intermetallic Pd2MgAl (space group P4/mmm, No. 123) by PET-OMAD-S (machine-learned potential) => bulk modulus K 128 GPa
WMoS3Te (space group R3m, No. 160), point defect V_S[0] (site 3 of 3), 24-atom cell by rVV10 (remark: doubtful) => total magnetic moment per cell 0.122 μB, max. atomic spin moment m_s 0.030 μB
strontium calcium zirconium oxide Sr3CaZr4O12 (space group P-42m, No. 111) by TM (remark: doubtful: the cell and its end members may not have kept one structure) => enthalpy of mixing ΔH_mix from the I4/mcm end members SrZrO3 and CaZrO3 2.578 meV atom⁻¹
intermetallic Y3Cu2Ga7 (space group C2/m, No. 12), point defect V_Cu[0], 36-atom cell, from the pure elements by HSE06 (remark: doubtful: it includes the strain energy of another functional's geometry) => E_f 0.61 eV
Sc5GeTe4 (100) (space group I4/m, No. 87), 13.7 Å film by r2SCAN => density of electronic states g(E) within roughly 0.2 eV on either side of the Fermi level 0.674 states/eV per atom
magnesium cadmium zinc telluride MgCdZn8Te10 (space group P1, No. 1), point defect V_Zn[0] (site 2 of 8), 40-atom cell by r2SCAN => average outward displacement of the defect's nearest neighbors -0.095 Å, largest displacement magnitude among host-lattice atoms 0.127 Å
barium calcium gallium phosphide Ba2CaGa2P4 (space group C2/m, No. 12) by r2SCAN => electron band mass 0.32 m_0
W2V2S5Te3 (space group Pm, No. 6), point defect S_W[0] (3-fold site), 24-atom cell by HSE06+D3(BJ) => density of electronic states g(E) within roughly 0.4 eV on either side of the Fermi level 0.256 states/eV per atom